First-principles data

Within PBEsol, a V_Te⁰ center (next to 1 Pt and 2 Sn) in PtSnTe4 (space group P2/m, No. 10) (24-atom cell, from the pure elements) is found to have a defect formation energy of 1.32 eV.
An Al_Sb⁰ center (site 3 of 3) in AlGa4As2Sb3 (space group R3m, No. 160) (30-atom cell, from the pure elements) was studied in SevenNet-0 (machine-learned potential), where its defect formation energy equals 0.86 eV.
Within PET-OMAD-S (machine-learned potential), a Mo_Ti⁰ center in MoTiSi2 (space group Pmn2_1, No. 31) (32-atom cell, from the pure elements) is found to have a defect formation energy of 1.05 eV.
A neutral Ta vacancy in TaNbN (space group P31m) (27-atom cell, from the pure elements) was studied in PBE, where its defect formation energy equals 2.61 eV.
Within PET-OMat-S (machine-learned potential), a neutral Te interstitial in marcasite FeTe2 (space group Pnnm) (24-atom cell, Fe-rich) is found to have a defect formation energy of 5.67 eV.
Within r2SCAN+rVV10, a V_O⁰ center in aluminium oxide (Al2O3) (space group R-3, No. 148) (40-atom cell, O-rich) (remark: doubtful: it includes the strain energy of another functional's geometry) is found to have a defect formation energy of 7.53 eV.
A V_Se⁰ center (site 1 of 6) in Zr3HfS2Se6 (space group Pm, No. 6) (24-atom cell, from the pure elements) was studied in PBE+D3(BJ) (remark: doubtful), where its defect formation energy equals 3.54 eV.
Within r²SCAN, a Te_Se⁰ center in TeSe2 (space group P4_32_12, No. 96) (24-atom cell, Se-rich) (remark: doubtful: it includes the strain energy of another functional's geometry) is found to have a defect formation energy of -0.23 eV.
Within PBE, a V_Ti⁰ center in AlNi6Ti (space group P4/mmm, No. 123) (32-atom cell, from the pure elements) is found to have a defect formation energy of 4.10 eV.
A V_Ge⁰ center (site 3 of 3) in GeSi3 (space group Pm, No. 6) (24-atom cell, Ge-rich) was studied in WC (remark: doubtful: it includes the strain energy of another functional's geometry), where its defect formation energy equals 3.05 eV.
A V_As⁰ center in aluminium arsenide (AlAs) (space group Imm2, No. 44) (under -1.6% of biaxial strain in the (110) plane, 32-atom cell, Al-rich) was studied in PBEsol, where its defect formation energy equals 2.89 eV.
Within vdW-DF-cx, a Sn_Hf⁰ center in Hf2CSn MAX phase (space group P6_3/mmc, No. 194) (32-atom cell, from the pure elements) (remark: doubtful: it includes the strain energy of another functional's geometry) is found to have a defect formation energy of 4.35 eV.
A V_Cs⁰ center in caesium superoxide (CsO2) (space group I4/mmm, No. 139) (under -2% of biaxial strain in the (001) plane, 24-atom cell, Cs-rich) was studied in LDA (remark: doubtful: it includes the strain energy of another functional's geometry), where its defect formation energy equals 3.93 eV.
Within WC, a H_i⁰ center in Al4ZnMgO8 (space group F-43m, No. 216) (28-atom cell, from the pure elements) (remark: doubtful: it includes the strain energy of another functional's geometry) is found to have a defect formation energy of 2.77 eV.
Within r²SCAN, a V_Zn⁰ center in ZnCuS2 (space group P-4m2, No. 115) (32-atom cell, from the pure elements) is found to have a defect formation energy of 3.63 eV.
A V_Fe⁰ center in ZnFeNa2As2 (space group P-4m2, No. 115) (24-atom cell, from the pure elements) was studied in PET-OMat-S (machine-learned potential) (remark: not the ground state), where its defect formation energy equals -0.21 eV.